Simulation summary

Q: What does MACE-MPA-0 (machine-learned potential) give for Bi substituting for Sn (site 5 of 6) in Sn6Ge3Si5 [P1] (1 in 12)?
A: The substitution energy E_sub is 0.4 eV.

Q: What does GGA-PBEsol give for Ca_Sr in rhombohedral SrHfC3N6 [R3] (1 of 4 replaced)?
A: The substitution energy E_sub is 0.1 eV.

Q: What does r²SCAN give for Mn_Ni in CaF2-type nickel disilicide (1 of 8 replaced) (remark: doubtful: it includes the strain energy of another functional's geometry)?
A: The substitution energy E_sub is 0.1 eV.

Q: What does r²SCAN give for Bi substituting for Ge in ThRu2Ge2 [I4/mmm] (1 in 10)?
A: The substitution energy E_sub is 1.9 eV.

Task: estimate the GGA-PBE result for Si_As in monoclinic Al6AsP2Sb3 [Cm] (1 of 4 replaced) (remark: doubtful).
Answer: substitution energy E_sub 1.3 eV

Task: estimate the GGA-PBE result for Cu_Ni in cubic Ni2AgSn [Fm-3m] (1 of 16 replaced).
Answer: substitution energy E_sub 0.2 eV

Task: estimate the PET-OMat-S (machine-learned potential) result for B_Ge in monoclinic Sn3SiGe2C6 [Cm] (1 of 6 replaced) (remark: doubtful: the cell isn't fully relaxed).
Answer: substitution energy E_sub 1.6 eV

Q: What does GGA-PBEsol give for S_N (next to 3 Ge) in rhombohedral Hf3Ge3N8 [R3] (1 of 16 replaced) (remark: doubtful: it includes the strain energy of another functional's geometry)?
A: The substitution energy E_sub is 0.1 eV.